Simulation summary

When Si-site Al in titanium silicide Ti3Si in Cmcm, no. 63 (1-in-8 replacement) is calculated with PBEsol, the electronic DOS in a window of about ±0.4 eV centered on the Fermi energy is 1.000 states/eV per atom. When Mg5Ag2Zn in Pbam is calculated with HSE12s, the electronic DOS in a window of about ±0.4 eV centered on the Fermi energy is 0.258 states/eV per atom.